{"formula": "ordered GaAs0.25P0.75", "sg": "P-43m, no. 215", "xc": "DFT-HSE06", "theoretical least direct gap [eV]": 1.93}